First-principles data

Formula, Space group, Theory, Elastic constant (C11) [GPa], Elastic constant (C12) [GPa], Elastic constant (C44) [GPa]
MnZn7, Fm-3m, r2SCAN, 138, 68.1, 46.7